Computed values

AuBa$_2$As (R$\bar{3}$m, rhombohedral) | GGA-PBEsol (remark: doubtful) | hole effective mass (harmonic mean over directions) 0.701 m_0